Calculated properties

[r2SCAN+rVV10] bare (110) face of tungsten, reaction [C4H3N]H* + HfCp(NMe2)3 → [C4H3N]Hf(C5H5)(NMe2)2* + HNMe2 (HfCp(NMe2)3 = (cyclopentadienyl)tris(dimethylamido)hafnium) at a full inhibitor layer of pyrrole (bound by pyrrole → C4H4N* + ½ H2; 4.7 per nm²), 1.48 nm² cell (remark: not checked against measurements): reaction energy to the adsorbed products, relative to the separated reactants = 0.29 eV, reaction energy from the separated reactants to the separated products = 0.47 eV
[RPBE//r2SCAN+rVV10] H/Si(001)-(2×1) with one Sb atom at the nearest like surface site not directly bonded to the active site, reaction H* + H* → H2(g) (recombinative desorption) at the two atoms of one dimer (Si-H and Si-H), no H on Sb, 2.36 nm² cell (remark: not checked against measurements): reaction energy with products at infinite separation = 1.83 eV, E_rxn, adsorbed final state, no desorption = 1.85 eV, energy cost of desorbing the gaseous product from the surface = -0.02 eV
[r2SCAN+rVV10//rev-vdW-DF2] the reaction CH3NH2* → CH2NH2* + H* on Si-terminated tetragonal MoSi2(112) (remark: not checked against measurements): surface reaction energy ΔE, each adsorbate in its own cell = 0.03 eV
[RPBE//rev-vdW-DF2] SiBrI* dissociation to SiBr* + I* over Si-terminated TiSi(210) (lattice constants b < c < a) (remark: not checked against measurements): surface reaction energy ΔE, each adsorbate in its own cell = 0.15 eV
[optB88-vdW//rev-vdW-DF2] OSiO_ads → SiO_ads + O_ads on silicon-terminated NiSi2(111) (remark: not checked against measurements): surface reaction energy ΔE, each adsorbate in its own cell = 1.31 eV
[optB88-vdW//rev-vdW-DF2] reaction CH2CHCHCH2O* + O* → CH2CHCHCHO* + OH* on the Rh(111) surface (remark: not checked against measurements): surface reaction energy ΔE, each adsorbate in its own cell = -0.23 eV
[r2SCAN+rVV10] bare (110) face of molybdenum, reaction Mo(CO)6 → Mo(CO)5* + CO* at a full inhibitor layer of (dimethylamino)trimethylsilane (bound by SiMe3(NMe2) → SiC5H14N* + ½ H2; 2.0 per nm²), 1.54 nm² cell (remark: not checked against measurements; the inhibitors move aside, over an unknown barrier): reaction energy to the adsorbed products, relative to the separated reactants = -4.22 eV
[r2SCAN+rVV10//rev-vdW-DF2] elementary step CH3CH(CH3)OH* → CH3CH(CH3)O* + H* over the silicon-terminated (021) facet of C49-phase TiSi2 (axis convention a < c < b) (remark: not checked against measurements): surface reaction energy ΔE, each adsorbate in its own cell = -1.61 eV
[optB88-vdW//r2SCAN+rVV10] methylated amorphous SiO2 with 2.8 × 10¹⁴ Si-CH3/cm² and 1.4 × 10¹⁴ OH/cm² (SiOCH model), reaction O-H* + SiMe2Cl2 → O-SiMe2Cl* + HCl (SiMe2Cl2 = dichlorodimethylsilane), 1.45 nm² cell (remark: not checked against measurements; one patch of a glass that a learned potential made; the slab may have a lower form): reaction energy to the adsorbed products, relative to the separated reactants = -0.91 eV, reaction energy from the separated reactants to the separated products = -0.53 eV, reaction energy for desorption of the gaseous product = 0.38 eV
[optB88-vdW//rev-vdW-DF2] the reaction Al(CH3)2(Cp)* → Al(CH3)2* + (Cp)* on Al-terminated Al3Ta(110) (remark: this method puts whole depositions too far uphill): surface reaction energy ΔE, each adsorbate in its own cell = 0.02 eV
[RPBE//rev-vdW-DF2] surface reaction cyclo[CCHCHCHCHCH](ads) → cyclo[CCCHCHCHCH](ads) + H(ads) on Ir(211) (remark: not checked against measurements): surface reaction energy ΔE, each adsorbate in its own cell = -0.25 eV
[r2SCAN+rVV10//rev-vdW-DF2] NH* + O* → OH* + N* step on the Al/Ir-terminated (110) facet of IrAl (remark: not checked against measurements): surface reaction energy ΔE, each adsorbate in its own cell = 0.78 eV
[rev-vdW-DF2] CH3CH(a) → CH2CH(a) + H(a) on CoSi(100)-Co/Si (remark: not checked against measurements): surface reaction energy ΔE, each adsorbate in its own cell = -0.10 eV
[optB88-vdW//rev-vdW-DF2] CCCC* → 2 C2* on the Si-terminated PtSi(011) surface (b < a < c) (remark: not checked against measurements): surface reaction energy ΔE, each adsorbate in its own cell = 2.30 eV
[RPBE//r2SCAN+rVV10] non-crystalline Al2O3 bearing 7.2 fluorine atoms per nm², etch step *AlF + HF(g) → *AlF-F + H (on 1 O) (HF splitting its H-F bond), at a site with one Al that starts bonded to F at 1.78, O at 1.80, O at 1.88, O at 1.88 and O at 1.88 Å, 1.11 nm² cell (remark: not checked against measurements; a surface atom is also pulled from its site; one patch of a glass that a learned potential made; one site of one small amorphous model; the surface is metastable, as it has a lower form): reaction energy from separated reactants to product = -1.26 eV
[PBE0-D3(BJ) on r2SCAN+rVV10 geometries] borophosphosilicate glass with a 3:2:14 molar ratio of boron to phosphorus to silicon (model composition Si28B6P4O75), reaction P=O + NH3 → P(NH2)-OH of one molecule with one P=O bond, at one 1.45 Å bond picked as typical, with the attacked P bonded to O at 1.45, O at 1.57, O at 1.57 and O at 1.60 Å, and the double bond's O to 1 P (remark: the same calculation in r2SCAN+rVV10 missed its lab check on reaction energies; the glass is a bond-switching model): reaction energy ΔE referenced to the isolated molecule and the bare glass, negative if favorable = 0.68 eV
[rev-vdW-DF2] elementary step N2H4* → NH2NH* + H* on Ru(0001) precovered with 1.9 cyclopentadienyl groups per nm², 1.59 nm² cell (remark: not checked against measurements): surface reaction energy ΔE, each adsorbate in its own cell = -0.82 eV
[rev-vdW-DF2//r2SCAN+rVV10] amorphous InGaZnO4 with 6.9 OH per nm², reaction [C6H6N]* + MoO2Cl2 → Cl* + [C6H6N]MoO2Cl at a full inhibitor layer of aniline (bound by aniline + OH* → C6H6N* + H2O; 4.3 per nm²), less one molecule per cell,, 1.16 nm² cell (remark: not checked against measurements; one patch of a glass that a learned potential made; the slab has a lower form): reaction energy from the separated reactants to the separated products = 0.86 eV
[RPBE//rev-vdW-DF2] AlH3Cl(a) → AlH3(a) + Cl(a) on NiAl(110)-Al/Ni (remark: this method puts whole depositions too far uphill): surface reaction energy ΔE, each adsorbate in its own cell = 0.79 eV
[HSE06-D3(BJ)//r2SCAN+rVV10] amorphous HfO2 surface bearing 6.7 OH groups per nm², reaction O-H* + HfCp(NMe2)3 → O-Hf(C5H5)(NMe2)2* + HNMe2 (HfCp(NMe2)3 = (cyclopentadienyl)tris(dimethylamido)hafnium) at a full inhibitor layer of bis(dimethylamino)dimethylsilane (bound by SiMe2(NMe2)2 + H* → SiC4H12N* + C2H7N; 1.7 per nm²), 1.19 nm² cell (remark: not checked against measurements; a product has no bond to the surface, and might desorb; a surface atom is drawn up, over an unknown barrier; one patch of a glass that a learned potential made): reaction energy to the adsorbed products, relative to the separated reactants = -0.08 eV, reaction energy from the separated reactants to the separated products = 0.08 eV
[r2SCAN+rVV10] Cu(111) surface, no adsorbates or surface termination groups, reaction MoOCl4 → MoOCl3* + Cl* (dissociative adsorption), 0.88 nm² cell (remark: not checked against measurements): reaction energy relative to the separated reactants = -3.17 eV, reaction energy relative to the separated reactants, product at the best site found = -3.34 eV
[optB88-vdW//rev-vdW-DF2] the reaction SiClF3* → SiClF2* + F* on Ru/Si-terminated CsCl-type RuSi(110) (remark: not checked against measurements): surface reaction energy ΔE, each adsorbate in its own cell = -0.61 eV
[rev-vdW-DF2] decomposition RhF5* → RhF4* + F* over MnP-structured RhSi (011), Si termination, axes b < a < c (remark: this method puts whole depositions too far uphill): surface reaction energy ΔE, each adsorbate in its own cell = -2.28 eV
[HSE06-D3(BJ)//r2SCAN+rVV10] hydroxylated bixbyite Y2O3(111), with 3.1 bridging OH per nm², reaction O-H* + HfCl4 → O-HfCl3* + HCl (first ligand exchange), 1.94 nm² cell (remark: not checked against measurements; other bonds change too): reaction energy from separated reactants to separated products = -1.88 eV, energy of the adsorbed products relative to the separated reactants, before desorption = -2.32 eV, energy cost of desorbing the gaseous product from the surface = 0.44 eV